{"formula": "orthorhombic yttrium orthovanadate (YVO4)", "sg": "Cmcm", "xc": "SG4", "energy relative to the I41/amd structure [meV/atom]": 88.91}